formula & space group & case & functional & result \\
\hline
Nb2PtPd & I4/mmm & - & DFT (r2SCAN) & resistivity times mean free path, ρλ (in the basal plane) 7.553 10⁻¹⁶ Ω m²; resistivity times mean free path, ρλ (along c) 8.010 10⁻¹⁶ Ω m² \\
CaMgCu & I4mm & - & DFT (PBEsol) & resistivity times mean free path, ρλ (in the basal plane) 12.17 10⁻¹⁶ Ω m²; resistivity times mean free path, ρλ (along c) 12.90 10⁻¹⁶ Ω m²; Poisson's ratio (Hill average) 0.258; longitudinal speed of sound in a polycrystal 4.718 km/s; transverse speed of sound in a polycrystal 2.696 km/s; elastic Debye temperature 319.8 K \\
BaNiZnAs$_2$ & I$\bar{4}$m2, no. 119 & - & DFT (PBEsol) & resistivity times mean free path, ρλ (in the basal plane) 12.59 10⁻¹⁶ Ω m²; resistivity times mean free path, ρλ (along c) 22.16 10⁻¹⁶ Ω m²; Poisson's ratio (Hill average) 0.319; longitudinal speed of sound in a polycrystal 3.871 km/s; transverse speed of sound in a polycrystal 1.994 km/s; elastic Debye temperature 243.9 K \\
Mo$_2$CuRh & I4/mmm, no. 139 & - & DFT (r2SCAN) & resistivity times mean free path, ρλ (in the basal plane) 6.332 10⁻¹⁶ Ω m²; resistivity times mean free path, ρλ (along c) 9.037 10⁻¹⁶ Ω m² \\
AgSc4Zr & P4/mmm & - & DFT (PBEsol) & resistivity times mean free path, ρλ (in the basal plane) 12.31 10⁻¹⁶ Ω m²; resistivity times mean free path, ρλ (along c) 20.49 10⁻¹⁶ Ω m²; Poisson's ratio (Hill average) 0.295; longitudinal speed of sound in a polycrystal 4.823 km/s; transverse speed of sound in a polycrystal 2.599 km/s; elastic Debye temperature 308.2 K \\
Sc$_2$SiSe & R$\bar{3}$m, no. 166 & - & DFT (r2SCAN) & resistivity times mean free path, ρλ (in the basal plane) 37.99 10⁻¹⁶ Ω m²; resistivity times mean free path, ρλ (along c) 52.19 10⁻¹⁶ Ω m² \\
Pt & Fm-3m & +3% uniaxial strain along [111] & DFT (PBEsol) & resistivity times mean free path, ρλ (in the basal plane) 3.409 10⁻¹⁶ Ω m²; resistivity times mean free path, ρλ (along c) 3.944 10⁻¹⁶ Ω m²; energy relative to the unstrained cell 8.473 meV/atom; uniaxial stress, positive in tension 6.239 GPa \\
CaLaAg$_2$As$_2$ & P$\bar{3}$m1, no. 164 & - & DFT (PBEsol) & resistivity times mean free path, ρλ (in the basal plane) 20.09 10⁻¹⁶ Ω m²; resistivity times mean free path, ρλ (along c) 48.42 10⁻¹⁶ Ω m²; Poisson's ratio (Hill average) 0.284; longitudinal speed of sound in a polycrystal 4.091 km/s; transverse speed of sound in a polycrystal 2.245 km/s; elastic Debye temperature 264.8 K \\
NiAs-type NbS & - & - & DFT (PBEsol) & resistivity times mean free path, ρλ (in the basal plane) 7.765 10⁻¹⁶ Ω m²; resistivity times mean free path, ρλ (along c) 7.652 10⁻¹⁶ Ω m² \\
AlHfZn & I4mm, no. 107 & lattice fixed to that of MgHfZn & DFT (r2SCAN) & resistivity times mean free path, ρλ (in the basal plane) 11.42 10⁻¹⁶ Ω m²; resistivity times mean free path, ρλ (along c) 14.19 10⁻¹⁶ Ω m² \\
BaLaZn$_2$Ga$_2$ & P$\bar{3}$m1, no. 164 & - & DFT (PBEsol) & resistivity times mean free path, ρλ (in the basal plane) 20.94 10⁻¹⁶ Ω m²; resistivity times mean free path, ρλ (along c) 71.84 10⁻¹⁶ Ω m²; Poisson's ratio (Hill average) 0.246; longitudinal speed of sound in a polycrystal 3.783 km/s; transverse speed of sound in a polycrystal 2.196 km/s; elastic Debye temperature 249.1 K \\
Pd$_2$Si & Immm, no. 71 & - & optB88-vdW & resistivity times mean free path, ρλ (in the basal plane) 7.867 10⁻¹⁶ Ω m²; resistivity times mean free path, ρλ (along c) 13.19 10⁻¹⁶ Ω m² \\
ordered Ba$_{0.5}$Ca$_{0.5}$ & P6$_3$/mmc, no. 194 & - & DFT (r2SCAN) & resistivity times mean free path, ρλ (in the basal plane) 35.11 10⁻¹⁶ Ω m²; resistivity times mean free path, ρλ (along c) 39.58 10⁻¹⁶ Ω m² \\
WIrCu & P4/nmm, no. 129 & - & DFT (PBEsol) & resistivity times mean free path, ρλ (in the basal plane) 6.142 10⁻¹⁶ Ω m²; resistivity times mean free path, ρλ (along c) 15.96 10⁻¹⁶ Ω m²; Poisson's ratio (Hill average) 0.322; longitudinal speed of sound in a polycrystal 4.804 km/s; transverse speed of sound in a polycrystal 2.464 km/s; elastic Debye temperature 342.8 K \\
V$_2$Re & P$\bar{3}$m1, no. 164 & - & DFT (r2SCAN) & resistivity times mean free path, ρλ (in the basal plane) 9.176 10⁻¹⁶ Ω m²; resistivity times mean free path, ρλ (along c) 7.802 10⁻¹⁶ Ω m² \\
Ta$_2$Ru & I4/mmm, no. 139 & - & DFT (r2SCAN) & resistivity times mean free path, ρλ (in the basal plane) 7.711 10⁻¹⁶ Ω m²; resistivity times mean free path, ρλ (along c) 11.72 10⁻¹⁶ Ω m² \\
BaCuNiGa & R3m, no. 160 & lattice fixed to that of BaIrNiGa & DFT (PBEsol) & resistivity times mean free path, ρλ (in the basal plane) 10.27 10⁻¹⁶ Ω m²; resistivity times mean free path, ρλ (along c) 26.42 10⁻¹⁶ Ω m² \\
CaMgLi & I4mm, no. 107 & - & DFT (r2SCAN) & resistivity times mean free path, ρλ (in the basal plane) 13.43 10⁻¹⁶ Ω m²; resistivity times mean free path, ρλ (along c) 13.04 10⁻¹⁶ Ω m² \\
Ti$_3$MoNi$_2$ & P4/mmm, no. 123 & - & DFT (PBEsol) & resistivity times mean free path, ρλ (in the basal plane) 6.958 10⁻¹⁶ Ω m²; resistivity times mean free path, ρλ (along c) 13.93 10⁻¹⁶ Ω m²; Poisson's ratio (Hill average) 0.369; longitudinal speed of sound in a polycrystal 5.783 km/s; transverse speed of sound in a polycrystal 2.631 km/s; elastic Debye temperature 367.6 K \\
Sr4AuGa & P4/mmm & - & DFT (PBEsol) & resistivity times mean free path, ρλ (in the basal plane) 18.80 10⁻¹⁶ Ω m²; resistivity times mean free path, ρλ (along c) 21.06 10⁻¹⁶ Ω m²; Poisson's ratio (Hill average) 0.255; longitudinal speed of sound in a polycrystal 2.866 km/s; transverse speed of sound in a polycrystal 1.645 km/s; elastic Debye temperature 166.3 K \\
WRh$_2$Al & I4/mmm, no. 139 & - & optPBE-vdW & resistivity times mean free path, ρλ (in the basal plane) 7.658 10⁻¹⁶ Ω m²; resistivity times mean free path, ρλ (along c) 9.577 10⁻¹⁶ Ω m² \\
ZnRh$_3$ & I4/mmm, no. 139 & - & DFT (PBEsol) & resistivity times mean free path, ρλ (in the basal plane) 9.465 10⁻¹⁶ Ω m²; resistivity times mean free path, ρλ (along c) 14.06 10⁻¹⁶ Ω m² \\
VNi$_2$Al$_3$ & P4/mmm, no. 123 & - & DFT (PBEsol) & resistivity times mean free path, ρλ (in the basal plane) 13.57 10⁻¹⁶ Ω m²; resistivity times mean free path, ρλ (along c) 12.08 10⁻¹⁶ Ω m²; Poisson's ratio (Hill average) 0.294; longitudinal speed of sound in a polycrystal 6.982 km/s; transverse speed of sound in a polycrystal 3.774 km/s; elastic Debye temperature 540.9 K \\
Zn$_2$AuCu & P4/mmm, no. 123 & - & DFT (PBEsol) & resistivity times mean free path, ρλ (in the basal plane) 8.225 10⁻¹⁶ Ω m²; resistivity times mean free path, ρλ (along c) 8.493 10⁻¹⁶ Ω m² \\